Calculated properties

crystal & space group & measured & method & remark & result \\
\hline
FeZnSn2O6 & R3 & - & DFT-LDA & - & net magnetic moment 0.41 μB/atom \\
Ba$_{4}$H$_{4}$SSe & Cmmm, orthorhombic & - & GGA-PBEsol & - & formation energy -1.13 eV/atom \\
Ag$_{2}$S$_{4}$SiSr & I222, orthorhombic & - & r2SCAN meta-GGA & - & mean electron effective mass 0.29 m_e \\
Ni$_{2}$Sc$_{2}$Si & Immm, orthorhombic & - & vdW-DF2 & - & volume 16.4 Å³/atom \\
F$_{4}$La$_{2}$S$_{2}$Sr & I4/mmm, tetragonal & - & r2SCAN meta-GGA & - & formation energy -3.73 eV/atom \\
AgCa$_{2}$Pd$_{2}$ & Immm, orthorhombic & - & rev-vdW-DF2 & - & density of states within about 0.2 eV of the Fermi level 0.331 states/eV per atom \\
Mg4ZnCdS6 & C2/m & - & r2SCAN meta-GGA & - & lowest optical phonon at the zone centre (negative if imaginary) 63.49 cm⁻¹; mean electronic relative permittivity 5.741; long-wavelength refractive index (mean over directions) 2.396 \\
CsHBrI & Pm & - & GGA-PBEsol & - & lowest optical phonon at the zone centre (negative if imaginary) 26.35 cm⁻¹; mean electronic relative permittivity 2.947; long-wavelength refractive index (mean over directions) 1.717 \\
ordered Sr$_{0.5}$Ca$_{1.5}$N$_{2}$H & P1, triclinic & - & r2SCAN meta-GGA & - & density of states within about 0.4 eV of the Fermi level 0.343 states/eV per atom; highest zone-centre vibration of the computed cell 1272 cm⁻¹; energy of mixing from Sr2N2H and Ca2N2H in the C2/c structure 5.770 meV/atom \\
CuAg & I41/amd & - & HSE12s & - & bulk modulus 94 GPa \\
BrCl$_{4}$ISTl$_{2}$ & I4mm, tetragonal & - & GGA-PBEsol & - & mean electronic relative permittivity 6.347; long-wavelength refractive index (mean over directions) 2.519 \\
ordered Zr$_{0.5}$Ti$_{0.5}$S$_{2}$Br$_{2}$ & C2, monoclinic & - & HSE06+D3 & - & density 3.749 g/cm³; mean distance to the nearest neighbour 2.368 Å; lattice constant a 6.670 Å; lattice constant b 11.76 Å; lattice constant c 7.127 Å; β of the conventional cell 111.6 ° \\
ordered Cs$_{0.75}$Rb$_{0.25}$Au & Pm-3m, cubic & - & r2SCAN meta-GGA & - & formation energy -0.30 eV/atom \\
ordered In$_{0.25}$Ga$_{0.75}$As & Pmm2, orthorhombic & In0.25Ga0.75As (alloy, F-43m): band gap = 1.18 eV (film, strained on GaAs, optical measurement) & HISS & - & calculated band gap 1.43 eV \\
TaNiCuSi2 & I-4m2 & - & GGA-PBEsol & without LO-TO splitting & highest zone-center phonon frequency 577 cm-1 \\
GaLiSTe & Cc, monoclinic & - & GGA-PBEsol & - & volume 24.1 Å³/atom \\